HSE06-D3(BJ)//r2SCAN+rVV10 predicts that the etch step (*O)3Si(NH2) + HF(g) + H2O(g) → (*O)2SiF(NH2) + *OH + H2O(g) (HF breaking the Si-O back bond, with H2O as the proton's relay) on α-cristobalite SiO$_2$(101) slab terminated by 4.9 single Si–OH groups per nm² of surface (A$_{cell}$ = 1.63 nm²) (remark: not checked against measurements) has a pre-reaction coadsorption energy of the two molecules (negative values indicate binding) of -1.27 eV, a net energy change from isolated reactants to isolated products of 0.30 eV, a ΔE on going from isolated reactants to isolated products at the preferred site among those tested of -0.36 eV and a ΔE (separated reactants → adsorbed products) of -0.18 eV.
r2SCAN+rVV10 predicts that trichloro(cyclopentadienyl)hafnium adsorbed on a full inhibitor layer of butanethiol (bound by BuSH → C4H9* + S* + ½ H2; 2.7 per nm²) on bare W(110) slab (in-plane cell area 1.48 nm²) (remark: not checked against measurements) has a non-dissociative adsorption energy (negative if bound) of -0.77 eV.
binary-encounter-Bethe (BEB) theory on Hartree-Fock orbitals with an ωB97M-V threshold gives gaseous InMe(nBu) (name: butyl(methyl)indium) (remark: not checked against measurements) a total cross section for ionization by electron impact at 50 eV of 17.3 Å², a total cross section for ionization by electron impact at 70 eV of 18.3 Å², a total cross section for ionization by electron impact at 100 eV of 17.7 Å², a total cross section for ionization by electron impact at 200 eV of 14.1 Å², a total cross section for ionization by electron impact at 500 eV of 8.33 Å² and a total cross section for ionization by electron impact at 1000 eV of 5.08 Å².
vdW-DF2 predicts that HNMe2 adsorbed on Ru(0001), with a quarter layer of O in hcp hollows (2×2) (molecular adsorption, coverage 0.99 nm⁻²) (remark: not checked against measurements) has a ΔE$_{ads}$ (negative means binding) of -1.19 eV.
rev-vdW-DF2//r2SCAN+rVV10 gives the etch step *PtF + *F → PtF2(g) (the Pt is an adatom, and takes F from the terrace) on Pt(111) at a terrace loading of 0.9 F/nm² (1.07 nm² slab cell) (remark: not checked against measurements; its electronic state is in doubt; the open-shell product is less sure; the product is barely a minimum) a desorption energy of the volatile product of 2.46 eV.
HSE06 on r2SCAN geometries predicts that crystalline InGaZnO$_4$ (R3m) at a substitutional Al doping level of 3.1×10²¹/cm³ (In-site fraction 25%) (crystal with separate Ga and Zn layers, neutral dopants in a periodic supercell, undoped r2SCAN lattice parameters, without SOC) (remark: this method missed its lab check) has a theoretical doping-induced change in the separation of the host-like conduction and valence band edges of 0.014 eV.
PBEsol ΔSCF on HSE06 geometries predicts that an O atom (bonded to 2 Si at 1.59 Å with an angle of 167°; 5.8 Å into the amorphous SiO2 from the interface) in a stack of SiO$_2$/Si(001) under 1.5% biaxial compressive strain (remark: atoms' shifts narrowly missed their lab check; one small model of the interface) has an O 1s chemical shift from the average binding energy in the bulk-like region of the amorphous SiO$_2$ of -0.08 eV, an initial-state shift ΔE$_B$ of the O 1s level relative to its mean in the interior of the amorphous SiO$_2$ of -0.17 eV and a final-state contribution to the O 1s core-level shift relative to the mean line inside the amorphous SiO$_2$ of 0.09 eV.
r²SCAN gives an In atom (bonded to 6 O; 3.65 Å from the defect) at an O vacancy holding one H (charge -1; as H on metal; the missing O was bonded to 1 In, 1 Ga and 2 Zn; nearest metals Ga at 1.7 Å, Zn at 2.0 Å, Zn at 2.4 Å, In at 3.1 Å and Ga at 3.2 Å) in InGaZnO$_4$ (amorphous) (remark: such values missed their lab check, which had only other elements; a learned potential made the glass; it may ionize in a larger cell; metals trap two of the electrons, and in HSE06 such forms are almost never as stable as charge +1) a ¹¹⁵In nuclear quadrupole coupling constant (C_Q) of 183 MHz and a η$_Q$ of 0.66.